First-principles data

BaSr₂Tl₃S₃Cl₃ in Cm, No. 8, (001) biaxial strain, ε = +1% / r2SCAN meta-GGA / longest center-to-vertex distance in the Sr coordination polyhedron 2.980 Å / out-of-plane strain normal to (001) -0.965 %
SrMoF₆ in I4/m, No. 87, ε_[110] = -2%, uniaxial / r2SCAN meta-GGA (remark: doubtful: the cells may differ in a second way, such as a distortion that only some of them made, so their differences needn't come from the stated change) / longest center-to-vertex distance in the Sr coordination polyhedron 2.433 Å